Simulation summary

compound  symmetry  case  method  remark  result
Au-In-Sn compound Au2In5Sn3  No. 1  -  TASK  -  calculated bandgap 0.00 eV
SnGeO2  No. 129  -1% strain applied along the [100] axis  r²SCAN+rVV10  -  cell volume per atom 15.4 Å3/atom
rock-salt lanthanum monoxide  -  -3% (001) biaxial strain  r²SCAN  -  mean density of states in a window of roughly ±0.2 eV centred on EF 0.474 states/eV per atom; Fermi velocity averaged over the Fermi surface 7.371 10⁵ m/s; direction-averaged Drude plasma frequency 6.915 eV; intraband plasma frequency ωp (E ∥ ab) 6.976 eV; unscreened plasma frequency along c 6.791 eV; bulk resistivity × MFP, directional mean 8.477 10⁻¹⁶ Ω m²
Sc-Co-Cu compound Sc5Co4Cu  No. 123  -  PBEsol  -  formation energy from the elements -0.35 eV per atom
WPd2  Immm  +3% biaxial strain in the (001) plane  HSE06  without LO-TO splitting  highest Γ-point phonon frequency 229 cm⁻¹
magnesium germanium phosphide (MgGeP2)  No. 115  -1.5% strain applied along the [100] axis  PBEsol  -  cell volume per atom 21.6 Å3/atom
Na2SiS3  Cmc21  on the lattice of Ag2SiS3  r²SCAN  -  lowest Γ-point phonon frequency excluding acoustic modes (imaginary reported as negative) -28.65 cm⁻¹; average high-frequency dielectric constant 3.696; n∞ (orientational average) 1.923
potassium samarium selenide KSmSe2  No. 166  -  HSE06  -  magnetization M 1.25 μB per atom
Sc-Mn-Ir compound Sc2Mn3Ir  No. 166  -  PBEsol  doubtful  magnetization M 0.17 μB per atom
zirconium manganese cobalt germanide ZrMnCoGe  No. 216  +1.5% (001) biaxial strain  TASK  -  calculated min. direct gap 0.353 eV
Na2Li2ZrO4  C2/m  -  PBEsol  -  average high-frequency dielectric constant 3.311; n∞ (orientational average) 1.820
Al-Sc-Hf compound AlSc2Hf  No. 123  -  rVV10  -  cell volume per atom 21.3 Å3/atom
MoNi2Al  P4/mmm  +4.5% shear strain between [110] and [001]  SCAN  -  mean density of states in a window of roughly ±0.2 eV centred on EF 0.764 states/eV per atom; Fermi velocity averaged over the Fermi surface 3.684 10⁵ m/s
Zn5S4Se  No. 44  -  r²SCAN+rVV10  doubtful: it includes the strain energy of another functional's geometry  formation energy from the elements -0.98 eV per atom
tin manganese telluride Sn2MnTe4  No. 12  -  r²SCAN  -  magnetization M 0.57 μB per atom
chromium germanide CrGe2  No. 69  -  r²SCAN  -  cell volume per atom 13.6 Å3/atom